DFT results

r2SCAN meta-GGA run on InGaZnO4 in a low-density amorphous state at 4.75 g/cm³, Zn atom (bonded to 3 O at 1.88 to 1.93 Å), defect-free quenched configuration #6 (remark: such values missed their lab check; a learned potential made the glass) finished: ⁶⁷Zn NQCC (C_Q) = 52.3 MHz, EFG tensor asymmetry = 0.25
LAK on r2SCAN geometries run on a-In–Ga–Zn–O with cation ratio In:Ga:Zn = 4:2:3, Zn atom (bonded to 5 O; 3.62 Å from the defect) at an O vacancy holding two H (charge 0; as two H on metals; the missing O was bonded to 2 In and 2 Ga; nearest metals Ga at 1.7 Å, Ga at 2.2 Å, In at 2.4 Å, In at 2.4 Å and Zn at 3.6 Å) (remark: such values missed their lab check; a learned potential made the glass) finished: ⁶⁷Zn NQCC (C_Q) = 9.1 MHz
LAK on r2SCAN geometries run on amorphous In-Zn-O with In:Zn = 1:3, Zn atom (bonded to 3 O and 1 H; to 4 O without the defect; 1.70 Å from the defect) at an O vacancy holding two H (charge +2; as one H on metal and a hydroxyl; the missing O was bonded to 1 In and 3 Zn; nearest metals Zn at 1.9 Å, Zn at 1.9 Å, In at 2.4 Å, Zn at 2.5 Å and Zn at 3.0 Å) (remark: such values missed their lab check; a learned potential made the glass) finished: ⁶⁷Zn NQCC (C_Q) = -12.3 MHz
HSE06 on r2SCAN geometries run on a-In–Ga–Zn–O with cation ratio In:Ga:Zn = 1:3:6, Zn atom (bonded to 4 O; 3.53 Å from the defect) at interstitial H (charge -1; as a hydroxyl; nearest metals Zn at 2.5 Å, Zn at 2.6 Å, In at 2.7 Å, Ga at 3.0 Å and Zn at 3.0 Å) (remark: such values missed their lab check; a learned potential made the glass; it may ionize in a larger cell; metals trap two of the electrons, and in HSE06 such forms are almost never as stable as charge +1; includes a lasting rearrangement of the glass) finished: ⁶⁷Zn NQCC (C_Q) = 33.5 MHz